r2SCAN+rVV10 run on trigonal Al₄P₂AsSb(112̄0) slab in P3m1, trigonal, 10.0 Å thick film finished: valence band maximum below the vacuum level = 5.2 eV
DFT-HSE06 run on Al2CO in I-42d, (110) surface, 9.4 Å film finished: valence band maximum below the vacuum level = 5.5 eV
DFT-HSE06 run on rhombohedral CaRbCl₃(112̄0) slab in R3c, rhombohedral, 11.3 Å thick film finished: valence band maximum below the vacuum level = 8.0 eV
DFT-HSE06 run on rhombohedral Al₂In₃N₄As(112̄0) slab in R3m, rhombohedral, 5.3 Å thick film finished: valence band maximum below the vacuum level = 5.3 eV
DFT-HSE06 run on cubic Bi₂Ni(110) slab in Pa3̄, cubic, 4.6 Å thick film finished: valence band maximum below the vacuum level = 4.3 eV
TM run on tetragonal MnK₂I₅(100) slab in I4mm, tetragonal, 8.3 Å thick film finished: valence band maximum below the vacuum level = 5.8 eV
DFT-r2SCAN run on BiTlRbCs, (010) surface slab, thickness ≈ 9 Å, indices referred to the ordered cell, Na substituted for the outermost Rb finished: valence band maximum below the vacuum level = 2.2 eV
r2SCAN+D4 run on orthorhombic ZnHgSe₂(100) slab in Pna2₁, orthorhombic, 14.3 Å thick film finished: valence band maximum below the vacuum level = 5.7 eV
DFT-r2SCAN run on orthorhombic Sr₂SiO₄(001) slab in Fddd, orthorhombic, 16.1 Å thick film finished: valence band maximum below the vacuum level = 6.0 eV
r2SCAN+rVV10 run on monoclinic BiPbO₂F(001) slab in P2₁/m, monoclinic, 14.4 Å thick film finished: valence band maximum below the vacuum level = 5.0 eV
GAM run on ZrSnS4, sheet finished: valence band maximum below the vacuum level = 6.7 eV
DFT-r2SCAN run on monoclinic CrUO₄(001) slab in P2₁/c, monoclinic, 8.0 Å thick film (remark: doubtful) finished: valence band maximum below the vacuum level = 4.1 eV
r2SCAN+rVV10 run on Sn₂HfS₆, 2D slab finished: valence band maximum below the vacuum level = 7.2 eV
r2SCAN+D3(BJ) run on triclinic Sn₂SSe₃ in P1̄, triclinic, 2D slab, 2-layer finished: valence band maximum below the vacuum level = 6.4 eV
DFT-r2SCAN run on cubic HfS₂(001) slab in Fd3̄m, cubic, 7.7 Å thick film finished: valence band maximum below the vacuum level = 6.0 eV
DFT-HSE06 run on monoclinic SnPb₄Se₅(110) slab in C2/m, monoclinic, 8.1 Å thick film finished: valence band maximum below the vacuum level = 5.0 eV
WC run on Bi2O2ClBr, sheet, under -2% of biaxial strain in its plane (remark: doubtful) finished: valence band maximum below the vacuum level = 7.1 eV
r2SCAN+D4 run on monoclinic Zn₃SeTe₂(010) slab in Cc, monoclinic, 18.8 Å thick film finished: valence band maximum below the vacuum level = 5.5 eV
DFT-HSE06 run on BiSO in I4/mmm, (100) surface, 7.8 Å film finished: valence band maximum below the vacuum level = 5.0 eV
DFT-r2SCAN run on rhombohedral HgCd₃S₂Se₂(112̄0) slab in R3m, rhombohedral, 4.2 Å thick film finished: valence band maximum below the vacuum level = 6.0 eV
r2SCAN+D3(BJ) run on rhombohedral AcFBrI in R3m, rhombohedral, 2D slab, 3-layer (remark: doubtful) finished: valence band maximum below the vacuum level = 6.8 eV
optPBE-vdW run on cubic ReRb₂Br₆(110) slab in Fm3̄m, cubic, 11.1 Å thick film (remark: not the ground state) finished: valence band maximum below the vacuum level = 5.7 eV
HISS run on rhombohedral ZnSe(112̄0) slab in R3m, rhombohedral, 4.0 Å thick film finished: valence band maximum below the vacuum level = 6.9 eV [measured: ZnSe (F-43m): ionisation energy = 6.7 eV (approximate)]
WC run on tetragonal SrRbCl₂Br(100) slab in P4/mbm, tetragonal, 3.8 Å thick film finished: valence band maximum below the vacuum level = 6.0 eV
DFT (LDA) run on orthorhombic InBiSe₃(100) slab in Pnma, orthorhombic, 9.8 Å thick film finished: valence band maximum below the vacuum level = 6.1 eV
DFT-HSE06 run on Pt₂S₃Se, 2D slab finished: valence band maximum below the vacuum level = 6.6 eV
BEEF-vdW run on Hf2ZrSnS8 in C2/m, sheet, 1 layer finished: valence band maximum below the vacuum level = 6.9 eV
r2SCAN+rVV10 run on InGaSe3 in Cmc21, sheet, 2 layers finished: valence band maximum below the vacuum level = 6.5 eV
HSEsol+SOC run on rhombohedral In₂Zn₂O₅(112̄0) slab in R3m, rhombohedral, 5.2 Å thick film finished: valence band maximum below the vacuum level = 6.4 eV
DFT-r2SCAN run on rutile GeO₂(100) slab, 11.1 Å thick film finished: valence band maximum below the vacuum level = 8.8 eV
HISS run on Pb5Se2Te3 in Immm, (100) surface, 4.4 Å film (remark: doubtful: the cells may differ in a second way, such as a distortion that only some of them made, so their differences needn't come from the stated change) finished: valence band maximum below the vacuum level = 5.0 eV
DFT-r2SCAN run on Cu2HfS2Se in C2/m, (001) surface, 6.6 Å film finished: valence band maximum below the vacuum level = 4.5 eV